Q: What does PBEsol give for GdGa₃O₆ in C2/m, no. 12 (remark: doubtful: the cell and its end members may not have kept one structure)?
A: The energy of mixing from Ga2O3 and Gd2O3 in the C2/m structure is 74.31 meV/atom.

Q: What does SevenNet-0 (machine-learned potential) give for GdGaO₃ in C2/m, no. 12 (remark: doubtful: the cell and its end members may not have kept one structure)?
A: The energy of mixing from Ga2O3 and Gd2O3 in the C2/m structure is 110.8 meV/atom.